DFT results

Calculations on Cr2TeO6 in P42/mnm (element: H) with the filling of voids (r2SCAN) yield a H atoms taken up per formula unit of 2.